A neutral S vacancy (site 3 of 8) in Sn3Pt2S8Se2 (space group P3m1) (60-atom cell, from the pure elements) was studied in MACE-MPA-0 (machine-learned potential) (remark: doubtful: it includes the strain energy of another functional's geometry), where its E_f equals 1.5 eV.
Within PET-OMat-S (machine-learned potential), the neutral Te vacancy in HfTiSe₂Te₂ (space group P-3m1, trigonal) (relative to the pure elements, supercell of 54 atoms) (remark: doubtful: it includes the strain energy of another functional's geometry) is found to have an E_f of 2.0 eV.
Neutral antisite Cu on the As sublattice in K₃Cu₃As₂ (space group R-3m, rhombohedral) (relative to the pure elements, supercell of 32 atoms) was studied in PET-OMat-S+D3(BJ) (machine-learned potential), where its E_f equals 3.4 eV.
Within r2SCAN+D4, a neutral Zn vacancy (site 1 of 3) in Zn6S5Se (space group P31m) (36-atom cell, from the pure elements) is found to have an E_f of 4.6 eV.
The neutral Cu vacancy in Au₅Ag₂Cu (space group C2/m, monoclinic) (relative to the pure elements, supercell of 32 atoms) was studied in r2SCAN+SOC (remark: doubtful: it includes the strain energy of another functional's geometry), where its E_f equals 0.4 eV.
The neutral Sb vacancy (site 1 of 3) in ordered AlP₀.₄Sb₀.₆ (space group R3m, rhombohedral) (relative to the pure elements, supercell of 70 atoms) was studied in HSE06 hybrid DFT (remark: doubtful: it includes the strain energy of another functional's geometry), where its E_f equals 3.3 eV.
A neutral As-on-N antisite (site 2 of 3) in Ga2NAs (space group Pm) (24-atom cell, from the pure elements) was studied in DFT (PBEsol), where its E_f equals -0.4 eV.
The neutral Al vacancy (6-fold site) in Sr₅Al₅Sn (space group P-6m2, hexagonal) (relative to the pure elements, supercell of 44 atoms) was studied in DFT (PBEsol), where its E_f equals 1.6 eV.
The neutral Mg vacancy in ordered Mg₀.₅Hg₀.₅S (space group R-3m, rhombohedral) (relative to the pure elements, supercell of 28 atoms) was studied in r2SCAN+rVV10 (remark: doubtful: it includes the strain energy of another functional's geometry), where its E_f equals 6.3 eV.
Within MACE-MPA-0 (machine-learned potential), neutral antisite Cu on the Ni sublattice in NiCuIn₃ (space group P3m1, trigonal) (relative to the pure elements, supercell of 30 atoms) is found to have an E_f of 0.6 eV.
The neutral Se vacancy (site 2 of 3) in ordered ZnS₀.₂₅Se₀.₇₅ (space group Cm, monoclinic) (relative to the pure elements, supercell of 32 atoms) was studied in DFT (PBEsol), where its E_f equals 3.4 eV.
Within r2SCAN+D3(BJ), neutral antisite Nb on the Mo sublattice (site 1 of 2) in NbMo₂ReS₈ (space group Pmm2, orthorhombic) (relative to the pure elements, supercell of 24 atoms) is found to have an E_f of -2.0 eV.
A neutral Ca interstitial in CaMgCu (space group Pbcm) (24-atom cell, from the pure elements) was studied in r2SCAN+D3(BJ)-ATM, where its E_f equals 2.4 eV.
Within HSE06 hybrid DFT, the neutral As vacancy in In₄NP₂As (space group Amm2, orthorhombic) (relative to the pure elements, supercell of 32 atoms) (remark: doubtful: it includes the strain energy of another functional's geometry) is found to have an E_f of 1.4 eV.
A neutral P-on-Al antisite (next to 3 As and 1 P) in GaAl3P2As2 (space group R3m) (32-atom cell, from the pure elements) was studied in optPBE-vdW (remark: doubtful: it includes the strain energy of another functional's geometry), where its E_f equals 2.9 eV.
Within HSE06 hybrid DFT, the neutral Sb vacancy (site 2 of 2) in In₃NPSb (space group Cm, monoclinic) (relative to the pure elements, supercell of 36 atoms) (remark: doubtful: it includes the strain energy of another functional's geometry) is found to have an E_f of 0.8 eV.